First-principles data

InGaZnO4 quenched into the amorphous state at 3 K ps⁻¹, Ga atom (bonded to 5 O; 2.94 Å from the defect) at an O vacancy holding one H (charge +1; as H on metal; the missing O was bonded to 3 In; nearest metals In at 1.9 Å, In at 2.2 Å, In at 2.3 Å, Ga at 2.9 Å and Ga at 3.5 Å) by LAK on r2SCAN geometries (remark: such values missed their lab check; a learned potential made the glass) => gallium-71 quadrupolar coupling C_Q -9.1 MHz